Ag₂SiS₃ in P2₁/c, no. 14 | DD-RSH-CAM | computed maximum gap around the Fermi energy 3.132 eV | computed gap between the highest occupied and lowest unoccupied levels 3.132 eV
YIrSi₃(100) slab in I4mm, no. 107, 8.3 Å film | r²SCAN | average DOS within approximately ±0.2 eV of the Fermi level 0.374 states/eV per atom
Y4PtAu3 in Pmm2, Zn substituting for Au (site 1 of 3), 1 in 12 | r²SCAN+SOC | average DOS within approximately ±0.4 eV of the Fermi level 0.629 states/eV per atom
Cs2SnHg2Te4 in C2/m | HISS+SOC | computed lowest direct band-gap energy E_dir 1.234 eV
YScCu₂O₂Te₂ in P4mm, no. 99 | r²SCAN | a-axis length 3.892 angstrom | lattice parameter c 9.388 angstrom | density ρ 6.400 g/cm³ | average nearest-neighbor distance 2.406 angstrom | Te–neighbour distance averaged over the 4 closest atoms 2.649 angstrom
Ti₃Ga, (111)-oriented film, about 9 Å thick, with Al for the outermost Ga | GGA-PBEsol | net spin moment 0.3 μB/atom
Ba3VO5 in I4/mcm, neutral Ba interstitial, 36-atom cell, from the pure elements | optPBE-vdW (remark: doubtful: it includes the strain energy of another functional's geometry) | defect formation energy 4.9 eV
Y₁₀Ga₃Bi₃ in P6̄2m, no. 189, neutral argon in an interstitial position, 32-atom cell, from the pure elements | BEEF-vdW (remark: doubtful: it includes the strain energy of another functional's geometry) | defect formation energy 2.7 eV
V₃Mo₂Rh(110) slab in P4/mmm, no. 123, 6.4 Å film | r²SCAN | average DOS within approximately ±0.2 eV of the Fermi level 1.058 states/eV per atom
ordered PtS₁.₅Se₀.₅ in Pm, no. 6, neutral vacancy on the platinum sublattice (next to 5 S and 1 Se), 24-atom cell | rev-vdW-DF2 | average DOS within approximately ±0.4 eV of the Fermi level 0.323 states/eV per atom
Sr₂VPO₇ in Cm, no. 8, sodium on the strontium site, 1 in 6 | HSE (remark: doubtful: the cell isn't fully relaxed) | ΔE_sub 5.6 eV
Hf4Co7Ge6 in Im-3m, In substituting for Hf, 1 in 8 | HSE12s | average DOS within approximately ±0.4 eV of the Fermi level 0.413 states/eV per atom
In₆P₂As₃Sb(110) slab in P2/m, no. 10, 3.4 Å film | rMS-RPBEl | ionisation energy 4.5 eV
ordered Ge₀.₉₃₇₅Si₀.₀₆₂₅ in Cm, no. 8, neutral silicon antisite on the germanium site (site 14 of 15), 64-atom cell | r²SCAN | average outward movement of the atoms coordinating the defect site -0.039 angstrom | maximum change in position of a host atom 0.040 angstrom
Mg₂Zn₃Se₄Te in R3m, no. 160, neutral vacancy on the magnesium sublattice (next to 1 Se and 3 Te), 40-atom cell, from the pure elements | r²SCAN+D3(BJ) (remark: doubtful) | defect formation energy 3.3 eV
Ga₂Al₃Sb₄P in Cm, no. 8 | HSE | volume per atom 27 Å³/atom